Simulation summary

chromium tetraboride in Immm / GGA-PBEsol / formation energy -0.35 eV per atom
NbNi2 in Immm / RPA@r²SCAN / formation energy -0.23 eV per atom
Ba5SeS3Te in Cm / GGA-PBEsol / formation energy -2.04 eV per atom
TiIrRhIn in I-4m2 / RPA@r²SCAN / formation energy -0.70 eV per atom
WPt2Ni in I-4m2 / GGA-PBEsol / formation energy -0.23 eV per atom
CsBrF2 in P63/mmc / BLYP (remark: doubtful: it relaxed to a cell whose proportions differ from the given one's by over 8%) / formation energy -2.02 eV per atom
Rh3AgGa2 in P2/m / optPBE-vdW / formation energy -0.35 eV per atom
MgScAu2 in Fm-3m / HSE (remark: doubtful: it includes the strain energy of another functional's geometry) / formation energy -0.76 eV per atom